First-principles data

Crystal	System	Method	Remark	Result
pristine am-InGaZnO<sub>4</sub> surface	surface O atom (bonded to 2 Ga, and to Cl of the adsorbate; 0.3 Å below the adsorbate-free surface's top heavy atom) beside intact adsorbed Cl2, θ = 0.86 nm⁻²	r2SCAN ΔSCF on r2SCAN+rVV10 geometries	its lab check passed, but had no case like this; one small patch, and a learned potential made the glass; partly dissociated, with a bond stretched by over 18%; at best metastable, as a reacted form is lower	O 1s XPS binding energy referred to the vacuum level of the surface before adsorption and calibrated to a single measured peak 537.17 eV; XPS chemical shift of O 1s from the substrate component 1.13 eV; O 1s initial-state shift vs. the substrate line 1.62 eV; final-state contribution to the O 1s core-level shift relative to the substrate peak -0.49 eV
gas-phase dissociation AlMe2(OH2)⁺ → AlMe(OH2)⁺ + CH3	-	ωB97M-V//ωB97X-D3(BJ)	not checked against measurements	dissociation energy at 0 K 3.77 eV